With rev-vdW-DF2, we obtain for interstitial Se inside the layer in free-standing monolayer WSe2 (2H) under 4% biaxial tension (remark: the same atoms are lower as another defect; not checked against measurements) a binding energy of the free neutral atom to the sheet (positive if bound) of -0.94 eV.